Calculated properties

CuCl(110) slab, top Cu atom (originally bonded to 3 Cl) carrying 1 CO, cell area 1.60 nm²; r2SCAN+rVV10 (remark: the whole slab distorted, so it may not be the real surface); Bader charge of the Cu atom: 0.73 e; Q$_{Bader}$(ligands, total): -0.09 e; outward displacement Δz of the copper atom: 0.72 Å; shortest Cu-surface bond distance, d$_{min}$: 2.35 Å; residual coordination number of the Cu atom to the surface: 3
CuCl$_2$(001) slab, top Cu atom (originally bonded to 4 Cl) carrying 1 CH3COO (the surface has 1 Cl fewer), cell area 1.67 nm²; r2SCAN+rVV10 (remark: a lower magnetic state may exist); Bader charge of the Cu atom: 1.07 e; Q$_{Bader}$(ligands, total): -0.59 e; outward displacement Δz of the copper atom: 0.38 Å; shortest Cu-surface bond distance, d$_{min}$: 2.28 Å; residual coordination number of the Cu atom to the surface: 3